First-principles data

Task: estimate the PBEsol at r2SCAN's lattice result for the C_O–N_O pair in quartz (SiO2) (space group P3221) (charge +1, C1 symmetry).
Answer: d(C–N) at the defect 1.332 angstrom

Task: estimate the PBE0-D3(BJ)//ωB97X-D3(BJ) result for the gas-phase dissociative ionization e⁻ + CrO2HEt → CrO2H + C2H5⁺ + 2 e⁻ (remark: not checked against measurements; the double hybrid and the other functionals disagree).
Answer: thermodynamic energy threshold E_thr at 0 K 10.42 eV

Q: What does RPBE give for In diffusion along the Σ5 (310)[001] symmetric tilt grain boundary in fcc Cu (remark: the same calculation in r2SCAN missed its lab check)?
A: The Em of the In–vacancy complex on Cu sites, ∥ [001] is 1.26 eV, the Em of the In–vacancy complex on Cu sites, ∥ [1-30] is 1.28 eV, the Em of the In interstitial/interstitialcy along [001] is 1.13 eV and the Em of the In interstitial/interstitialcy along [1-30] is 1.23 eV.

Q: What does rev-vdW-DF2 give for Mo(C6H6)2(NH3) adsorbed on Mo/N-terminated β-Mo2N(001) (remark: this method missed its lab check)?
A: The formation energy referenced to solid Mo and gas-phase CH4, NH3 and H2 is 9.06 eV.